Q: What does r²SCAN on HSE06 geometries give for a Cd–Cd defect pair (Cd_Ga–Cd_Ga) in hexagonal GaN (charge -1, spin 1/2, about Cs symmetry, nucleus: Ga with 4 N at 1.89 to 1.95 Å, 1.89 Å from the atom with the most spin, mean of 2 alike) (remark: the isotropic part lacks core polarization; in a test radical the isotropic part was over 25% off the all-electron value)?
A: The isotropic hyperfine parameter a(⁶⁹Ga) is -75.3 MHz and the dipolar hyperfine coupling T(⁶⁹Ga) (A∥ = A_iso + 2T) is -1.70 MHz.